La2CuTiO6 (space group P2_1/c, no. 14) by r2SCAN -> computed bandgap 0.53 eV
GeIrO4 (space group P-421m) by r2SCANh -> net magnetization 0.00 μB per atom
MnTcO4 (space group Pnc2, no. 30) by r2SCAN -> computed bandgap 0.24 eV
LiLaO (space group P4/nmm, no. 129) by vdW-DF3-opt2 -> volumetric mass density 5.17 g/cc, DOS at the Fermi level 0.327 per eV per atom